Simulation summary

Task: estimate the PET-OMAD-S+D3(BJ) (machine-learned potential) result for Ge2SiN4 (Pm, monoclinic) (uniaxial [010] strain of -1%).
Answer: strain-induced change in total energy 1.421 meV/atom and tension-positive uniaxial stress -3.953 GPa

Task: estimate the vdW-DF-cx result for beta-gallium selenide (P63/mmc, hexagonal) ((0001) plane strained biaxially by -0.8%).
Answer: strain-induced change in total energy 0.959 meV/atom and direction-averaged in-plane stress σ_ip (positive for tension) -0.764 GPa